## SiO2/4H-SiC(1-100) interface with one nearby Si atom replaced by C, in 4H-SiC, 2.0 Å from interface 1, site coordinated by 4 C
TASK results
remark: one site in one model; shallow levels aren't counted
stable charge state at the VBM of 4H-SiC: 1 e
thermodynamically stable charge state with the Fermi level at the 4H-SiC CBM: -1 e